crystal; symmetry; case; method; remark; result
strontium hafnium lead oxide Sr2HfPbO6; No. 87; -; LDA; without LO-TO splitting; highest Γ-point phonon frequency 763 cm-1
FePt2Ni; P4/mmm; -; EAM (force field); not the ground state; compression modulus 212 GPa
ordered ZnSn0.5Si0.5O3; No. 146; -; MACE-MPA-0 (machine-learned potential); -; frequency of the lowest Γ-point optical mode (negative values denote imaginary frequencies) 95.18 cm-1
Bi2Sb; C2/m; +2% uniaxial strain along [001]; GGA-PBEsol; doubtful; DOS near E_F (about ±0.2 eV) 0.112 states/eV per atom
SnGe2Si2; Cm; -1% biaxial strain in the (100) plane; GFN1-xTB (tight binding); -; V/N 24.4 Å3/atom
lanthanum iridium boride LaIr3B2; No. 191; -; GGA-PBE; doubtful; DOS near E_F (about ±0.2 eV) 0.379 states/eV per atom
3C-GeC; -; -; GW (G0W0 from PBE); -; calculated direct band gap 3.885 eV
cadmium iodide CdI2; -; two-dimensional (2D) nanosheet; HSE06; -; ionization potential 7.07 eV
WTaS2Se2; -; two-dimensional (2D) nanosheet, biaxially strained in plane by +1.5%; GGA-PBE; doubtful; WF 5.72 eV
SnSi7; P3m1; +3.6% uniaxial strain along [0001]; r²SCAN; -; "DOS near E_F (about ±0.2 eV) 0.090 states/eV per atom; strain energy 16.35 meV per atom; σ (uniaxial, tension positive) 6.499 GPa"
ScGe2SbTe5; P3m1; -; LDA; doubtful: the gap is so narrow that the bands may be inverted; CBM effective mass 0.19 m_0
tin tungsten oxide SnWO5; No. 26; -1% axial strain in the [001] direction; GGA-PBEsol; -; static ε_r 8.8